Computed values

When an In atom (bonded to 5 O at 2.05 to 2.26 Å) in melt-quenched amorphous InGaZnO4 (quench rate 3 K/ps) (quenched structure 3, no defects) is calculated with r2SCAN with semicore states (remark: such values missed their lab check, which had only other elements; a learned potential made the glass), the C_Q(¹¹⁵In) is 164 MHz.